Q: What does r2SCAN meta-GGA give for AgIn2H7 [R-3m]?
A: The density of states N(E) averaged over approximately EF ± 0.2 eV is 0.208 states/eV per atom.

Task: estimate the WC result for η-AuSn4 [Ccce].
Answer: density of states N(E) averaged over approximately EF ± 0.2 eV 0.450 states/eV per atom

Q: What does DFT-LDA give for In2Ga2NAs3 [P3m1]?
A: The density of states N(E) averaged over approximately EF ± 0.2 eV is 0.139 states/eV per atom.

Q: What does DFT-LDA give for strontium nickel manganese germanide (SrNiMnGe2) [I-4m2] (-1.5% biaxial strain parallel to (110))?
A: The density of states N(E) averaged over approximately EF ± 0.2 eV is 0.870 states/eV per atom, the degree of spin polarisation around EF is -6.21 % and the largest on-site spin moment is 2.178 Bohr magnetons.

Q: What does DFT (PBEsol) give for the Y-Pd-In compound Y6PdIn2 [P-62m] (applied [1-100]–[11-20] shear of +1.2%)?
A: The density of states N(E) averaged over approximately EF ± 0.2 eV is 1.480 states/eV per atom, the strain energy Es is 0.294 meV atom⁻¹ and the shear stress component is 0.296 GPa.

Q: What does DFT (PBEsol) give for manganese osmium silicide (MnOsSi2) [P2_1] (at 6 gigapascals)?
A: The density of states N(E) averaged over approximately EF ± 0.2 eV is 0.629 states/eV per atom, the degree of spin polarisation around EF is -31.01 % and the largest on-site spin moment is 0.720 Bohr magnetons.

Q: What does GFN1-xTB (tight binding) give for C1 Ge5 Si4 [Imm2] (-0.5% biaxial strain parallel to (001))?
A: The density of states N(E) averaged over approximately EF ± 0.2 eV is 0.057 states/eV per atom, the strain energy Es is 0.521 meV atom⁻¹ and the average in-plane stress (σxx + σyy)/2 (tensile > 0) is -0.736 GPa.

Task: estimate the optB88-vdW result for Cd3 Mg1 S3 Se1 [Pmmm] (biaxially strained by +1.5% in the (100) plane, cell otherwise fixed).
Answer: density of states N(E) averaged over approximately EF ± 0.2 eV 0.096 states/eV per atom, strain energy Es 4.666 meV atom⁻¹ and average in-plane stress (σxx + σyy)/2 (tensile > 0) 2.298 GPa

Q: What does HSEsol give for the U-V compound UV2 [Fd-3m]?
A: The density of states N(E) averaged over approximately EF ± 0.2 eV is 1.314 states/eV per atom.

Q: What does LDA+SOC give for the Ca-In-Sn compound CaInSn [P6_3/mmc] (at 2 gigapascals)?
A: The density of states N(E) averaged over approximately EF ± 0.2 eV is 0.342 states/eV per atom.

Task: estimate the vdW-DF-cx result for tungsten arsenide (WAs) [Pnma].
Answer: density of states N(E) averaged over approximately EF ± 0.2 eV 0.483 states/eV per atom

Task: estimate the DFT (PBEsol) result for Pd3Au3In2 [Pmmm] (-0.5% uniaxial strain along [001]) (remark: doubtful: the k-mesh, or the interpolation on it, may be too coarse).
Answer: density of states N(E) averaged over approximately EF ± 0.2 eV 0.374 states/eV per atom

Task: estimate the r²SCAN+SOC result for CaPtInSn [Cmc21] (at 2 GPa).
Answer: density of states N(E) averaged over approximately EF ± 0.2 eV 0.326 states/eV per atom

Q: What does DFT-LDA give for C3 Pb1 Si1 [R3m] (in the unit cell of GeSiC3)?
A: The density of states N(E) averaged over approximately EF ± 0.2 eV is 0.160 states/eV per atom.

Q: What does DFT (PBEsol) give for CaCo2Sn7 [I4/mmm]?
A: The density of states N(E) averaged over approximately EF ± 0.2 eV is 0.460 states/eV per atom, the Hill-averaged shear modulus GH is 30.11 GPa, the Hill-averaged Young's modulus is 79.66 GPa, the C11 is 119.5 GPa, the C12 is 64.94 GPa and the C13 is 46.44 GPa.

Task: estimate the WC result for the Hf-Pt compound HfPt [Pmma].
Answer: density of states N(E) averaged over approximately EF ± 0.2 eV 0.780 states/eV per atom and mean magnitude of the group velocity on the Fermi surface 4.374 10⁵ m/s

Q: What does r2SCAN meta-GGA give for Rh5Ge [C2/m] (+1.5% biaxial strain in the (001) plane)?
A: The density of states N(E) averaged over approximately EF ± 0.2 eV is 1.155 states/eV per atom, the strain energy Es is 8.723 meV atom⁻¹ and the average in-plane stress (σxx + σyy)/2 (tensile > 0) is 6.495 GPa.

Q: What does DFT (PBEsol) give for chromium boride (CrB3) [R-3m] (in the unit cell of VB3)?
A: The density of states N(E) averaged over approximately EF ± 0.2 eV is 0.391 states/eV per atom.

Task: estimate the rVV10 result for the Al-Cu compound Al3Cu4 [I4/mmm] (+1% [001] uniaxial strain).
Answer: density of states N(E) averaged over approximately EF ± 0.2 eV 0.202 states/eV per atom

Task: estimate the DFT (PBEsol) result for Sn2GePb [P-6m2] (-0.8% biaxial strain in the (10-10) plane).
Answer: density of states N(E) averaged over approximately EF ± 0.2 eV 0.193 states/eV per atom, strain energy Es 1.120 meV atom⁻¹ and average in-plane stress (σxx + σyy)/2 (tensile > 0) -0.600 GPa

Q: What does MS-PBEl give for cobalt titanium sulfide (CoTi2S4) [C2/m] (at 2 gigapascals)?
A: The density of states N(E) averaged over approximately EF ± 0.2 eV is 0.573 states/eV per atom.

Q: What does r2SCAN meta-GGA give for indium bismuthide (InBi) [P4/mmm] (at 4 gigapascals)?
A: The density of states N(E) averaged over approximately EF ± 0.2 eV is 0.530 states/eV per atom.

Task: estimate the r2SCAN meta-GGA result for tin zinc oxide (SnZn4O5) [Immm].
Answer: density of states N(E) averaged over approximately EF ± 0.2 eV 0.026 states/eV per atom

Q: What does DFT (PBEsol) give for Mn3Ni5 [R-3m] (at 2.5 GPa)?
A: The density of states N(E) averaged over approximately EF ± 0.2 eV is 1.736 states/eV per atom and the degree of spin polarisation around EF is -0.96 %.